RuZn₃, (100)-oriented film, about 7 Å thick, with Cd for the outermost Zn by HSE06 → calculated band gap 0.0 eV
Sc3CoZn2 [P4/mmm], (110) surface, 4.5 Å film by r²SCAN (remark: doubtful) → surface energy 1.5 J/m²
LuPdSn [P31m], neutral Pd vacancy (V_Pd) (next to 3 Lu and 6 Sn), 27-atom cell by HSE06 → density of states within about 0.4 eV of the Fermi level 0.335 states/eV per atom
Sr₄Te₃ [R3̄m], neutral Sr vacancy (V_Sr) (6-fold site), 28-atom cell by LDA (remark: doubtful: the moment doesn't fit the electron count, so bands are partly filled on this k-mesh) → net spin moment of the cell 0.887 μB, largest spin moment on one atom 0.106 μB
Sc2CrH6 [Fm-3m], neutral Li interstitial, 36-atom cell by rSCAN → calculated widest gap near the Fermi level 0.716 eV, calculated gap between filled and empty levels 0.000 eV
Ti5Cr3N8 [P4mm] by vdW-DF2 (remark: doubtful: it includes the strain energy of another functional's geometry) → formation energy -1.4 eV per atom
Pt₂CuAl₃ [P4̄m2], neutral Al vacancy (V_Al) (next to 4 Pt), 24-atom cell by PBEsol → density of states within about 0.4 eV of the Fermi level 0.395 states/eV per atom
NbV₂ [P6₃/mmc], Hf-for-vanadium substitution (Hf_V) (6-fold site), 1 in 24 by SCAN+rVV10 → density of states within about 0.4 eV of the Fermi level 1.012 states/eV per atom
Pb₃SnSe₄ [P4/mmm], (110)-oriented surface, 9.1 Å film by LDA → calculated smallest direct gap 0.441 eV
Sn5TeSe5 [P-1], S substituting for Se (site 1 of 3), 1 in 15 by r²SCAN (remark: doubtful: the cells may differ in a second way, such as a distortion that only some of them made, so their differences needn't come from the stated change) → lattice constant a 5.983 Å, lattice constant b 7.251 Å, lattice constant c 8.496 Å, change in volume per atom 1.034 %
Sr3ScFe2O9 [P-3m1] by r²SCAN → density of states within about 0.4 eV of the Fermi level 0.154 states/eV per atom, largest spin moment on one atom 2.929 μB
Sr₂AuSb [Fm3̄m] by HLE17 → calculated band gap 1.0 eV
TaCo₄Ga₃ [I4/mmm], (100)-oriented surface, 4.1 Å film by r2SCAN+rVV10 → work function 4.6 eV
MgCd2HgTe4 [Pm], neutral Te vacancy (next to 1 Cd, 1 Hg and 2 Mg), 32-atom cell, from the pure elements by PBEsol+D3(BJ) (remark: doubtful: it includes the strain energy of another functional's geometry) → formation energy 2.5 eV
AuAg4Sn, (010) film, about 9 Å thick (on the ordered crystal's own axes) by PBEsol+D3 → work function 4.4 eV
Ca₃Cu₈Ga₃ [P1̄], neutral Cu vacancy (V_Cu) (next to 3 Ca, 3 Cu and 4 Ga), 28-atom cell by PBEsol → density of states within about 0.4 eV of the Fermi level 0.438 states/eV per atom
HfZrCS [R3m], neutral Zr-on-Hf antisite, 28-atom cell by r²SCAN (remark: doubtful) → density of states within about 0.4 eV of the Fermi level 0.168 states/eV per atom
zirconium monosulfide (ZrS) [P4/nmm], Mg-for-Zr substitution (Mg_Zr), 5% Mg by BEEF-vdW → density of states within about 0.4 eV of the Fermi level 0.569 states/eV per atom
Hf₈C₂N₃ [C2/m] by PBEsol → lowest optical phonon at the zone centre (negative if imaginary) 85.71 cm⁻¹
Sc₃CoIn₂ [P4/mmm], (110)-oriented surface, 4.5 Å film by vdW-DF2 (remark: doubtful: it includes the strain energy of another functional's geometry) → surface energy 1.0 J/m²
WMoGe₄ [P4/mmm], (110)-oriented surface, 11.7 Å film by LDA → calculated band gap 0.0 eV
Ta₃Pt₄ [I4/mmm] by PET-OMAD-S (machine-learned potential) → shear modulus (Hill average) 72.31 GPa, Young's modulus (Hill average) 197.6 GPa, elastic constant C11 298.8 GPa, elastic constant C12 278.3 GPa, elastic constant C13 164.0 GPa, elastic constant C33 403.7 GPa
ScCuSe₂ [P3m1], (112̄0)-oriented surface, 11.7 Å film by HISS → calculated smallest direct gap 2.476 eV
Pd₈AuZn₂ [C2/m], (001)-oriented surface, 11.8 Å film by HSE06 → calculated band gap 0.0 eV